Computed values

Crystal & Case & Method & Remark & Turning-point distance for a collision energy of 1000 eV [Å] & Turning-point distance for a collision energy of 3000 eV [Å] \\
\hline
N–O pair (neutral atoms, isolated) & lowest-energy electronic solution found, head-on encounter, energy as E$_{CM}$ & scalar-relativistic LDA & not checked against measurements & 0.2321 & 0.1279 \\